Calculated properties

Sc4Se2S (Cmmm, #65) was studied in DFT-r2SCAN, where its DOS at the Fermi level equals 0.47 per eV per atom. Ag2PuCl6 (P21/c) was studied in r2SCAN+rVV10, where its calculated E_g (direct) equals 0.48 eV and its calculated SOC-corrected band gap equals 0.59 eV.